Formula & System & Functional & Remark & Result \\
\hline
h-BN & $\mathrm{Si_{B}}$-$\mathrm{Si_{B}}$ complex, at the measured lattice, charge +1, spin 1/2, about C1 symmetry, nucleus: N with 1 B at 1.43 Å and 2 Si at 1.65 to 1.71 Å, 1.71 Å from the atom with the most spin & DD-PBE0 on HSE06 geometries & - & isotropic hyperfine parameter A$_{iso}$ of ¹⁴N 20.3 MHz; nitrogen-14 anisotropic hyperfine parameter (A∥ − a)/2 4.05 MHz; C$_Q$(¹⁴N) -1.82 MHz; atomic spin population (Voronoi partitioning) 0.077 electrons \\
β-N$_4$Si$_3$ & $\mathrm{Si_{N}}$-$\mathrm{Si_{N}}$ complex, charge +1, spin 1/2, on the N site with 3 Si at a mean 1.73 Å and the N site with 3 Si at a mean 1.73 Å, about C3 symmetry, nucleus: N with 3 Si at 1.78 Å, 2.94 Å from the atom with the most spin & hybrid DFT (HSE06) & this charge is never the stable one & isotropic hyperfine parameter A$_{iso}$ of ¹⁴N 6.67 MHz; nitrogen-14 anisotropic hyperfine parameter (A∥ − a)/2 2.92 MHz; C$_Q$(¹⁴N) -1.53 MHz; electric field gradient asymmetry parameter 0.00; atomic spin population (Voronoi partitioning) 0.055 electrons; s-projected spin magnetization within the atom's PAW sphere 0.003 electrons \\
w-AlN & point defect $\mathrm{Ir_{Al}}$, charge +1, spin 1/2, about C1 symmetry, nucleus: N with 3 Al at 1.89 to 1.92 Å and 1 Ir at 1.98 Å, 1.98 Å from the atom with the most spin & r2SCAN on HSE06 geometries & in a test radical the isotropic part was over 25% off the all-electron value & isotropic hyperfine parameter A$_{iso}$ of ¹⁴N 4.49 MHz; nitrogen-14 anisotropic hyperfine parameter (A∥ − a)/2 4.57 MHz \\
alpha-GaN & $\mathrm{F_{N}}$-$\mathrm{Fe_{Ga}}$ complex, charge +2, spin 5/2, about Cs symmetry, nucleus: N with 1 Fe at 1.91 Å and 3 Ga at 1.95 to 1.97 Å, 1.91 Å from the atom with the most spin, mean of 2 alike & DD-PBE0 on HSE06 geometries & - & isotropic hyperfine parameter A$_{iso}$ of ¹⁴N 4.10 MHz; nitrogen-14 anisotropic hyperfine parameter (A∥ − a)/2 1.01 MHz; C$_Q$(¹⁴N) -0.68 MHz; atomic spin population (Voronoi partitioning) 0.208 electrons \\